MnSe (space group P-43m), transition: Curie; PBE+U linear response; Curie-Weiss temperature by linear response -1108 K; magnon bandwidth by linear response 192 meV; spin-wave stiffness by linear response 123 meV Å² [measured: MnSe (α, B1, Fm-3m): Curie-Weiss temperature = -373 K]
K2NiPdF6 (space group P4/m), transition: Néel; PBE+U linear response; Curie-Weiss temperature by linear response -551 K; magnon bandwidth by linear response 214 meV; magnon speed by linear response 58.9 km/s
HgAl2CrF8 (space group Cmmm, orthorhombic), transition: Néel; r2SCAN linear response; Curie-Weiss temperature by linear response -337 K; magnon bandwidth by linear response 56 meV; magnon speed by linear response 46.5 km/s
Ca2NiN2 (space group I4/mmm); r2SCAN linear response; Curie-Weiss temperature by linear response -315 K
RbCoCl3 (space group P4/mmm), transition: Néel; PBE+U linear response; Curie-Weiss temperature by linear response -333 K; magnon bandwidth by linear response 56 meV; magnon speed by linear response 25.7 km/s
VReCl6 (space group R3, rhombohedral), transition: Néel; PBE+U linear response; Curie-Weiss temperature by linear response -372 K; magnon bandwidth by linear response 66 meV; magnon speed by linear response 24.6 km/s
spinel MgCr2S4, transition: Curie; PBE linear response; Curie-Weiss temperature by linear response 134 K
Ba2FeP2F (space group P-4m2); r2SCAN linear response; Curie-Weiss temperature by linear response -1225 K
Mn4O5 (space group P2_1/m, monoclinic), transition: Curie; r2SCAN linear response; Curie-Weiss temperature by linear response -423 K
Na3Mn2NiP3 (space group P4/nmm, tetragonal), transition: Néel; r2SCAN linear response; Curie-Weiss temperature by linear response -3071 K; magnon bandwidth by linear response 166 meV
K2RuNbO6 (space group P4/mmm, tetragonal), transition: Néel; r2SCAN linear response; Curie-Weiss temperature by linear response -710 K; magnon bandwidth by linear response 170 meV; magnon speed by linear response 74.3 km/s
MnFeGaO4 (space group Imma), transition: Curie; r2SCAN linear response; Curie-Weiss temperature by linear response -812 K; magnon bandwidth by linear response 78 meV
AgRuF7 (space group Imma, orthorhombic), transition: Néel; PBE+U linear response; Curie-Weiss temperature by linear response -67 K; magnon bandwidth by linear response 158 meV; magnon speed by linear response 10.1 km/s
Fe7Ge (space group Im-3m, cubic), transition: Curie; PBE linear response; Curie-Weiss temperature by linear response 1519 K; magnon bandwidth by linear response 783 meV
FeF2 (space group I4_1/amd, tetragonal); r2SCAN linear response; Curie-Weiss temperature by linear response -352 K [measured: FeF2 (phase not stated): Curie-Weiss temperature = -117 K (body-centred tetragonal magnetic ion lattice)]
hexagonal FeInO3 (space group P63/mmc), transition: Néel; r2SCAN+U linear response; Curie-Weiss temperature by linear response -944 K
NiF3 (space group R-3), transition: Curie; PBE+U linear response; Curie-Weiss temperature by linear response 80 K; magnon bandwidth by linear response 416 meV; spin-wave stiffness by linear response 242 meV Å²
Na2MnSe2 (space group Ibam, orthorhombic), transition: Néel; r2SCAN linear response; Curie-Weiss temperature by linear response -975 K; magnon bandwidth by linear response 100 meV; magnon speed by linear response 45.4 km/s
Mg3Fe9Cr4O24 (space group P1, triclinic), transition: Néel; r2SCAN linear response; Curie-Weiss temperature by linear response -1216 K
SrYNiCoO5 (space group P4mm); r2SCAN linear response; Curie-Weiss temperature by linear response -1033 K
CaCoN (space group P4/mmm, tetragonal), transition: Néel; r2SCAN linear response; Curie-Weiss temperature by linear response -701 K; magnon bandwidth by linear response 581 meV; magnon speed by linear response 286.7 km/s
Mn2OSe (space group P4/mmm, tetragonal), transition: Néel; r2SCAN linear response; Curie-Weiss temperature by linear response -1404 K; magnon bandwidth by linear response 91 meV; magnon speed by linear response 33.7 km/s
Li3CrH2O2 (space group I4/mmm, tetragonal), transition: Néel; PBE+U linear response; Curie-Weiss temperature by linear response -505 K; magnon bandwidth by linear response 86 meV; magnon speed by linear response 36.7 km/s
Mn(NH3)S (space group P-1, triclinic), transition: Néel; PBE+U linear response; Curie-Weiss temperature by linear response -862 K